[r²SCAN] anatase TiO2, H interstitial paired with a Mg dopant on a Ti site, charge state -1 (remark: such values missed their lab check, which had only other elements): initial-state Ti 2p binding-energy shift from the perfect crystal (mean over 2 atoms 2.5 Å from the defect's centre) = -0.26 eV, initial-state Ti 2p binding-energy shift from the perfect crystal (one atom 3.7 Å from the defect's centre) = -0.28 eV, initial-state Ti 2p binding-energy shift from the perfect crystal (one atom 4.3 Å from the defect's centre) = -0.27 eV, initial-state Ti 2p binding-energy shift from the perfect crystal (one atom 4.5 Å from the defect's centre) = -0.28 eV